DFT results

crystal & symmetry & case & method & remark & result \\
\hline
a free-standing (001) film of 2 cation layers cut from polar orthorhombic (Pca21) ZrO2 & - & polar axis c, with 2 H2O taken up on each face per 27 Å² cell, faces named by its polarization as cut & HSE06 on r2SCAN+rVV10 geometries & the same calculation in r2SCAN+rVV10 missed its lab check; the film left that phase as it relaxed, and what it became depends on the search; rough, as the bare film leaves this phase & adsorption energy per H$_2$O relative to the bare film (negative if favorable) -1.073 eV \\
Ta(NH$_3$)Cl$_2$(ads) → TaCl$_2$(ads) + NH$_3$(ads) on ε-TaN(10$\bar{1}$1) (N termination) & - & - & rev-vdW-DF2 & the barrier may be too low, as DFT didn't follow the whole path & Ta-N bond length in the transition state (breaking bond) 2.91 Å; transition-state imaginary-mode wavenumber with immobile slab atoms, sign dropped 83 1/cm; q$_{Bader}$(ads) at the TS 0.42 e; zero-point energy contribution to the forward activation barrier -0.03 eV \\
the reaction CHCHCHC* → CHCHC* + CH* on Ru/Si-terminated CsCl-type RuSi(110) & - & - & rev-vdW-DF2 & not checked against measurements & Δ$_r$E for separately adsorbed species 0.31 eV \\
adsorbate-free Si(001)-(2×1) strained biaxially by −3.0% in the surface plane & - & reaction SiH2Cl2(g) → SiHCl2* + H* (dissociative adsorption) at the two atoms of one dimer (bare Si and bare Si), 2.22 nm² simulation cell & rev-vdW-DF2//r2SCAN+rVV10 & not checked against measurements & binding energy before reaction (negative if bound) -0.46 eV; reaction energy relative to the separated reactants -2.13 eV \\
GaCl3 adsorbed on hydroxylated β-Ga2O3(010), with 5.8 terminal OH and 5.8 bridging OH per nm² & - & coverage 0.73 per nm², intact & r2SCAN+rVV10 & - & Bader charge on the adsorbate (net, positive for electron loss) -0.08 e; change in vacuum level on adsorption 0.64 eV \\
fivefold site of GaF$_3$(01$\bar{1}$2) & - & reaction GaI3* → Ga vacancy + GaI3(g) at a top Ga atom (originally bonded to 5 F), in-plane supercell area: 2.01 nm2 & HSE06-D3(BJ)//r2SCAN+rVV10 & not checked against measurements; a state may be metastable & desorption energy of the etching product 2.29 eV \\
cubic Al & Fm$\bar{3}$m, no. 225 & Te substituting for Al at an intrinsic stacking fault (ISF) on (111) & r2SCAN (VASP) & - & relaxation volume at a bulk-like site far from the fault plane 14.2 Å³ \\
ZrO$_2$:Si (Pca2₁, Si on 6.25% of cation sites) & - & Zr$_{30}$Si$_2$O$_{64}$ SQS supercell, one configuration, matched to the polar phase's (001) plane at -2% biaxial strain, own lowest-energy orientation & LDA & not checked against measurements & ΔE relative to the polar Pca2_1 film 0.7 meV per formula unit \\
anatase TiO$_2$ co-doped with 2 Ga substituting for Ti and 2 interstitial Li per 8 formula units & - & most stable configuration found, cell and ions fully relaxed, P$\bar{1}$ symmetry, ideal anatase axes (a ≤ b) & PBEsol & not checked against measurements & cell parameter a 3.792 Å; unit cell parameter b 3.871 Å; cell length c 9.435 Å; volume per formula unit 34.63 Å³; greatest deviation of any interaxial angle from 90° 0.2 degrees \\
gaseous GeI3 & - & name: triiodogermyl radical & binary-encounter-Bethe (BEB) theory on Hartree-Fock orbitals with an ωB97M-V threshold & not checked against measurements & total electron ionization (EI) cross-section maximum 18.7 Å²; electron energy at the ionization cross section maximum 54 eV \\
m-HfO$_2$ & - & nearest-neighbor Y$_{Hf}$–N$_{O}$ pair, charge +4, at a 3-fold site of O, C1 symmetry, atom: the defect's N, with 2 O, 2 Hf and 1 Y as neighbours & r²SCAN & - & Einstein frequency along the stiffest axis (all other atoms fixed) 1056 1/cm; second-highest vibrational wavenumber from the single-atom partial Hessian (all other atoms frozen) 961 1/cm; Einstein wavenumber along the softest principal axis (all other atoms fixed) 461 1/cm \\
clean ruthenium (0001) versus OH-terminated amorphous SiO$_2$ (4.1 OH/nm²) & - & initial uptake of (benzene)(1,3-cyclohexadiene)ruthenium after the inhibitor (dimethylamino)trimethylsilane (100 Pa; a full layer wherever it stays), at 10 Pa precursor & transition-state theory on r2SCAN+rVV10 (no better than guessing on published processes) & this method missed its lab check on sticking probabilities; first steps on ideal surfaces, not a film's selectivity; one patch of a glass that a learned potential made; the limits are for a further step that takes 1 s or no time; the slab has a lower form; this approach missed its lab check on selectivity; uptake on Ru(0001) may be too high; uptake on SiO2 is rough & lower bound on log10 of the ratio of uptake rates, Ru(0001) to SiO$_2$, at 150 °C 39.9; lower bound on log10 of the ratio of uptake rates, Ru(0001) to SiO$_2$, at 250 °C 33.3; upper bound for the uptake rate on Ru(0001) relative to that on SiO$_2$, as log10, at 150 °C 48.5; upper bound for the uptake rate on Ru(0001) relative to that on SiO$_2$, as log10, at 250 °C 42.9 \\
single gas-phase pair of neutral Be and Rb atoms & - & vs. E$_{cm}$, classical scattering on the repulsive part of V(r), lowest state found & scalar-relativistic MP2 & not checked against measurements & transport cross-section σ$_{tr}$ at E = 100 eV 2.44 Å²; transport cross-section σ$_{tr}$ at E = 300 eV 1.21 Å²; transport cross-section σ$_{tr}$ at E = 1000 eV 0.507 Å²; transport cross-section σ$_{tr}$ at E = 3000 eV 0.193 Å² \\
adsorbate-free Ru (0001) facet & - & Cl atom (in ClMoO2; bonded to Mo) of the adsorbed product of the step MoO2Cl2 → MoO2Cl* + Cl*, surface coverage 0.99 nm⁻² & r2SCAN+rVV10 & the product may have lower forms & bonded Cl–Mo distance 2.27 Å; z coordinate relative to the highest non-hydrogen atom of the slab without adsorbate 3.8 Å \\
Bi-doped polar orthorhombic Hf$_{0.5}$Zr$_{0.5}$O$_2$ (Pca2₁) with Bi on 18.8% of cation sites and charge-compensating vacancies on 4.69% of O sites & - & cell and ions relaxed to zero stress, single Hf$_{13}$Zr$_{13}$Bi$_6$O$_{61}$ SQS cell, single-domain state, 1 along the long axis, 3 along P measured from the fluorite phase & LDA & not checked against measurements; the polar phase is strongly distorted & stiffness tensor element c$_{44}$ 66 GPa; stiffness tensor element c$_{55}$ 66 GPa; stiffness tensor element c$_{66}$ 73 GPa \\
monoclinic ZnGaInO$_4$ & P2/m, no. 10 & nearest-neighbor Li$_{Zn}$–Ga$_{Zn}$ pair, ordered cation arrangement, most stable geometry at each charge q & DD-r2SCAN & not checked against measurements & charge-state transition level (+1/0) referenced to the VBM 0.87 eV; pressure coefficient of the (+1/0) transition level relative to the valence band maximum -25 meV/GPa; d[E$_C$ − ε(+1/0)]/dP 48 meV/GPa \\
zinc-blende BP & F-43m & Ge on P's site, charge -1, no free-carrier scattering & PBEsol (partly with r2SCAN force constants) + T-matrix and Boltzmann transport & the same calculation in r2SCAN missed its lab check on dopants that give free carriers & critical defect concentration for a 10% drop in κ$_L$ at 300 K 2.2e+18 per cm³; critical defect concentration for a 50% drop in κ$_L$ at 300 K 5.1e+19 per cm³ \\
initially bare Si0.5Ge0.5(100), with buckled dimers (p(2×2)), after adsorbing 16.3 F per nm² & - & removal of one surface atom as SiF4(g), in-plane supercell area: 1.23 nm2 & HSE06//r2SCAN+rVV10 & not checked against measurements; a rebuilt layer, which a real surface needn't reach; an upper bound; one random arrangement of the alloy & removal energy at the easiest site found, with any ligands taken from the surface 0.62 eV \\
CsCl-type NiAl Σ3 (112)[1$\bar{1}$0] symmetric tilt boundary with interstitial C & - & segregant areal density 2.49 nm^-2 & r²SCAN & - & shortest C-Ni contact 1.85 Å; shortest C-Al contact 1.95 Å; Bader charge on the carbon solute -1.91 e; segregation-induced normal expansion of the grain boundary, relative to the undecorated boundary 0.14 Å \\
AlEt3 adsorbed on bare Cu2O(111) & - & coverage 0.81 per nm², reacted: split into AlC4H10 (on Cu and O) and C2H5O (with O from the surface, unbound), 1 Al-C bond opened & r2SCAN+rVV10 & not checked against measurements; counts from the monomer, though the vapour can be largely dimers; the surface is metastable, as it has a lower form; other products may be lower & ΔE$_{ads}$, reactive, from the gas phase (exothermic < 0) -4.44 eV \\
SiO$_2$ on Si$_{0.75}$Ge$_{0.25}$(001) pseudomorphic to Si & - & Si dangling bond (backed by two Si and one Ge, a centre of the Pb family) near the interface, 0.9 Å into the Si0.75Ge0.25 from interface 1, total charge -1, reaction: Si-H + H in a bond of the channel → bare Si + H2 & HISS & one path at one site in one model; the bonds that change differ from those named; the products have a lower arrangement; the same calculation in HSE06 missed its lab check & energy of the final state relative to the neutral dangling bond alone, H2 in the gas and an electron at the conduction edge of Si0.75Ge0.25 -0.04 eV \\
reaction Si2* → 2 Si* on Si-terminated C54-TiSi2(111) & - & - & harmonic transition-state theory on RPBE//rev-vdW-DF2 & the surface itself rearranges; the saddle has no imaginary mode on a rigid slab & log10 of the backward rate constant in site⁻¹ s⁻¹ at 300 °C and unit coverages 11.5 \\
aqueous equilibrium [MoO3(OH)]⁻ + C2H4O3 ⇌ [MoO2(C2H2O3)(OH)(H2O)]⁻ & - & ligand, in any protonation state: glycolate & ωB97M-V/C-PCM//B3LYP-D4 with no outer waters & not checked against measurements, and ωB97M-V/SMD's mean absolute error on binding constants is 8.1 log units & log10 equilibrium constant (25 °C) 3.7 \\
gas-phase dissociative ionization e⁻ + 1-C4H8 → allyl + CH3⁺ + 2 e⁻ & - & parent molecule: 1-butene, allyl: allyl radical & B2GP-PLYP-D3(BJ)//ωB97X-D3(BJ) & this method's mean absolute error is over its lab check's limit & 0 K thermochemical limit for the reaction 12.86 eV \\